{"compound": "Mg₂Cd₃Se₅", "space_group": "#36", "method": "r²SCAN, for one domain at 0 K", "size of the longitudinal piezoelectric coefficient d along c [pC/N]": 7.2}
{"compound": "zinc-blende AlAs", "space_group": "#216", "method": "PBEsol, for one domain at 0 K", "size of the longitudinal piezoelectric coefficient d along c [pC/N]": 0.0}